Computed values

We ran r2SCAN on a complex of one oxygen vacancy and 2 hydrogen atoms near the interface of orthorhombic-phase Hf0.5Zr0.5O2(100) on amorphous SiO2 (in orthorhombic Hf0.5Zr0.5O2, 1.8 Å from interface 1) (remark: one site in one model; the same calculation in HSE06 missed its lab check) and found that its thermodynamic transition level (0/-1) with respect to the valence band maximum of orthorhombic Hf0.5Zr0.5O2 is 4.35 eV, its thermodynamic transition level (0/-2) with respect to the valence band maximum of orthorhombic Hf0.5Zr0.5O2 is 4.34 eV and its thermodynamic transition level (-1/-2) with respect to the valence band maximum of orthorhombic Hf0.5Zr0.5O2 is 4.34 eV.